When thermal ALD of ZrSi2 on Si-terminated ZrSi2(021) (axes c < a < b) from ZrCp2Cl2, then SiH3N(CH3)2 (doses: 10 Pa for 2 s then 100 Pa for 10 s, with 5 s purges) is calculated with a mean-field microkinetic model on r2SCAN+rVV10//rev-vdW-DF2 (worse than guessing on published processes) (remark: this model missed its lab check; the model has no sink for the precursor's carbon, so any that stays limits growth; no growth of ZrSi2, with solid Si3N4 favoured; that may be false, as this functional puts deposition too far uphill), the net growth per cycle of silicon at a deposition temperature of 100 °C is 0.00 atoms/nm², the net growth per cycle of zirconium at a deposition temperature of 100 °C is 0.00 atoms/nm², the net growth per cycle of silicon at a deposition temperature of 200 °C is 0.00 atoms/nm², the net growth per cycle of zirconium at a deposition temperature of 200 °C is 0.00 atoms/nm², the net growth per cycle of silicon at a deposition temperature of 300 °C is 0.00 atoms/nm² and the net growth per cycle of zirconium at a deposition temperature of 300 °C is 0.00 atoms/nm².
When iridium at the zinc position in zinc monoxide (ZnO) (charge +1, spin 1, about Cs symmetry, nucleus: Zn with 4 O at 1.95 to 1.96 Å, 3.4 Å from the atom with the most spin, mean of 2 alike) is calculated with r2SCAN on HSE06 geometries (remark: the isotropic part lacks core polarization), the isotropic hyperfine coupling constant of ⁶⁷Zn is 6.40 MHz and the axial component (A∥ − A_iso)/2 of the ⁶⁷Zn hyperfine tensor is 0.72 MHz.
When the elementary step Zn(C₂H₅)₂* → Zn(C₂H₅)* + C₂H₅* on Ru(0001) at an Zn precoverage of 15.7 nm⁻² (A = 1.02 nm²) is calculated with optB88-vdW//rev-vdW-DF2 (remark: the same calculation in rev-vdW-DF2 missed its lab check on clean surfaces' barriers; the clean surface's value is doubtful), the change in apparent activation energy relative to the clean surface, both measured from the gas phase is 0.83 eV.
We ran r2SCAN on HSE06 geometries on a substitutional manganese atom in cubic diamond (carbon) (charge +1, spin 1, about C3v symmetry, nucleus: C with 3 C at 1.51 Å and 1 Mn at 1.77 Å, 1.77 Å from the atom with the most spin, mean of 4 alike) and found that its Voronoi atomic spin population ρ is -0.045 electrons.
When HfO₂ (Pca2₁) doped with Ce at 12.5% of the cation sublattice ((001) layer under equibiaxial strain of +2%, one Hf₂₈Ce₄O₆₄ special quasi-random cell, domain-wall-free switching through Pbcm with oxygen displaced across the cation layers) is calculated with r2SCAN+rVV10 (remark: not checked against measurements), the ΔEsw (switching barrier) is 166.5 meV per formula unit, the energy difference between the reversed and initial states at fixed dopant positions is -0.3 meV per formula unit and the Ps along c (ΔP/2) is 73.5 μC/cm².
We ran HSE06 on Mn on Si's site in 3C-SiC (F-43m) (3C polytype, charge 0, spin 3/2, about Cs symmetry, nucleus: Mn with 4 C at 1.97 to 1.99 Å, part of the defect and with the most spin) (remark: not checked against measurements) and found that its ⁵⁵Mn NQCC (eQV_zz/h) is -93.2 MHz and its asymmetry of the EFG tensor is 0.24.
When the gas-phase ion-pair formation e⁻ + Ni(CO)2(NCMe) → Ni(CO)2⁻ + MeCN⁺ + e⁻ (NCMe: acetonitrile) is calculated with PBE0-D3(BJ)//ωB97X-D3(BJ) (remark: not checked against measurements; the double hybrid and the other functionals disagree), the thermochemical threshold at 0 K is 12.17 eV.
When the reactant complex of the gas-phase oxidative addition Mo(EtCp)2 + CH3CH2I → Mo(C2H5)(EtCp)2I (triplet spin state) is calculated with PBE0-D3(BJ)//ωB97X-D3(BJ) (remark: not checked against measurements), the ΔH(298 K) relative to separated reactants is -16.6 kJ/mol.
When a chlorine interstitial defect in titanium(IV) carbide (TiC) (Fm-3m, cubic) (kick-out configuration with Cl on the C site, in equilibrium with 1 bar HCl and 1 bar H₂, provided no compound precipitates) is calculated with RPBE on rescaled r2SCAN geometries (remark: not checked against measurements; the lowest interstitial has a host atom off its site, which may take a high barrier to reach), the log10 of the equilibrium concentration of dissolved Cl in atoms per host atom at 100 °C is -69.3, the log10 of the equilibrium concentration of dissolved Cl in atoms per host atom at 400 °C is -40.2 and the log10 of the equilibrium concentration of dissolved Cl in atoms per host atom at 800 °C is -26.6.
We ran LAK on r2SCAN geometries on an O atom (bonded to 2 In and 1 Ga; 3.26 Å from the defect) at interstitial H (charge +1; as a hydroxyl; nearest metals In at 2.6 Å, In at 2.6 Å, In at 2.6 Å, In at 2.8 Å and In at 3.2 Å) in amorphous In-Ga oxide (In:Ga = 3:1) (remark: such values missed their lab check; a learned potential made the glass; includes a lasting rearrangement of the glass) and found that its ¹⁷O quadrupole coupling constant (C_Q) is 5.20 MHz.
When a tungsten–lanthanum defect pair (W_Hf–La_Hf) in m-hafnium(IV) oxide (charge -2, spin 3/2, about C1 symmetry, nucleus: Hf with 7 O at 2.01 to 2.25 Å, 3.87 Å from the atom with the most spin) is calculated with PBEsol on HSE06 geometries (remark: hardly checked against measurements for such a metal; the isotropic part lacks core polarization), the ¹⁷⁷Hf Fermi contact hyperfine interaction is 6.21 MHz and the dipolar ¹⁷⁷Hf hyperfine coupling constant T (A∥ = a_iso + 2T) is -0.52 MHz.
When P on Si's site in ZrSiO4 (I41/amd) (charge -2, spin 1/2, about C1 symmetry, nucleus: P with 3 O at 1.65 to 1.83 Å and 1 Si at 2.45 Å, part of the defect and with the most spin) is calculated with r2SCAN on HSE06 geometries (remark: this charge is never the stable one; the isotropic part lacks core polarization), the ³¹P isotropic hyperfine interaction a_iso is 1813 MHz and the ³¹P anisotropic hyperfine coupling constant b (A∥ = a + 2b) is 176 MHz.
We ran HSE06 + one-dimensional multiphonon theory on a fluorine–magnesium defect pair (Fᵢ–Mg_Zn) in indium gallium zinc oxide (InGaZnO₄) (P2/m, monoclinic) (cation-ordered structure, total magnetic moment 2 μB for q = +1 and 1 μB for q = 0, metastable configuration at q = 0) (remark: the same atoms are lower as another defect; the spin is unsure; the carrier changes its orbital on the way; from an extrapolated curve; other routes probably dominate; such values missed their lab check badly, and real capture can be far faster) and found that its direct multiphonon electron capture cross-section at room temperature, charge state +1 is 1.1e-17 cm², its direct multiphonon electron capture cross-section at 150 K, charge state +1 is 2e-18 cm², its direct multiphonon electron capture cross-section at 450 K, charge state +1 is 3.3e-17 cm², its electron capture coefficient Cn at room temperature by direct multiphonon capture, initial charge state +1 is 2.6e-10 cm³/s, its activation energy of the electron capture cross-section near 300 K, charge state +1 is 0.07 eV and its hole trapping cross-section at room temperature, direct multiphonon mechanism, trap charge 0 before capture is 2.6e-18 cm².
We ran G0W0@ωB97X-D3(BJ)//ωB97X-D3(BJ) on gaseous InClI (name: chloroiodoindium) (remark: not checked against measurements) and found that its binding energy of occupied level 1, counted from the highest, with levels of like energy grouped is 8.7 eV, its binding energy of occupied level 2, counted from the highest, with levels of like energy grouped is 10.1 eV, its binding energy of occupied level 3, counted from the highest, with levels of like energy grouped is 11.2 eV, its binding energy of occupied level 4, counted from the highest, with levels of like energy grouped is 11.6 eV, its binding energy of occupied level 5, counted from the highest, with levels of like energy grouped is 12.0 eV and its binding energy of occupied level 6, counted from the highest, with levels of like energy grouped is 13.7 eV.
When technetium at the silicon position in beta-trisilicon tetranitride (P6₃/m, hexagonal) (N↑ − N↓ equivalent to 1 μB at q = +2 and 2 μB at q = +1) is calculated with HSE06 + one-dimensional multiphonon theory (remark: depends on where the coupling is taken; such values missed their lab check badly, and real capture can be far faster), the hole trapping cross-section at room temperature, direct multiphonon mechanism, trap charge +1 before capture is 9.2e-23 cm², the hole trapping cross-section at 150 K, direct multiphonon mechanism, trap charge +1 before capture is 4.7e-24 cm², the hole trapping cross-section at 450 K, direct multiphonon mechanism, trap charge +1 before capture is 4e-22 cm², the Cp (300 K, direct multiphonon capture, defect charge q = +1 before capture) is 1.1e-15 cm³/s and the activation energy of the hole capture cross section near 300 K for charge state +1 is 0.10 eV.
We ran ωB97X-D3(BJ) on the transition state of the gas-phase protolysis MoOF4 + CH3CH(CH3)OH → MoO(CH3CH(CH3)O)F3 + HF (singlet path) and found that its magnitude of the imaginary wavenumber is 700 1/cm and its total Hirshfeld charge of the reactant 1 fragment is -0.13 e.